First-principles data

Task: estimate the RPBE at r2SCAN's lattice result for a P–C defect pair (P$_{C}$–C$_{i}$) in 4H-SiC (4H, q = +1, C1 defect symmetry).
Answer: bond length C-C (at the defect) 1.485 Å

Q: What does r2SCAN+rVV10 give for a C atom (in C8H11O2Si; bonded to 2 C and Si) of the adsorbed product of the step O-H* + SiPh(OMe)3 → O-SiPh(OMe)2* + MeOH on amorphous SiO$_{2}$ with 4.1 OH groups/nm² (0.69 nm⁻² coverage) (remark: one small patch, and a learned potential made the glass; the surface is metastable, as it has a lower form; the product may have lower forms)?
A: The bond length C-C is 1.40 Å, the bond length C-Si is 1.83 Å and the height above the adsorbate-free surface's top heavy atom is 0.1 Å.